Simulation summary

* Sc2WTe5 (space group P1): r2SCAN+rVV10 mean atomic volume 28.7 A^3/atom
* CuScAlO4 (space group P2/c): r²SCAN net magnetic moment μ 0.00 Bohr magnetons per atom